TiV$_5$Pd$_2$ (space group P-4m2), Sc-on-Ti substitution (Sc$_{Ti}$), 1 in 4 by DFT-HSE06 → electronic DOS in a window of about ±0.4 eV centered on the Fermi energy 0.761 states/eV per atom